DFT results

diffusion of Nb along the fcc Ir Σ5 (210)[001] symmetric tilt GB | DFT-PBEsol (remark: the same calculation in r2SCAN missed its lab check; may depend on the cell's width) | E<sub>m</sub> of the Nb–vacancy complex on Ir sites, ∥ [1-20]: 2.14 eV